compound & symmetry & system & functional & computed energy gap [eV] & expt. \\
\hline
tetragonal LiPd$_2$Y$_6$Zn$_3$ & I4mm & constrained to the Y$_6$Pd$_2$LiAg$_3$ lattice & DFT-HSE06 & 0.00 & - \\
LiI & P-3m1 & -0.5% uniaxial strain along [1-100] & rVV10 & 3.76 & unstrained LiI (Fm-3m): band gap 5.9 eV \\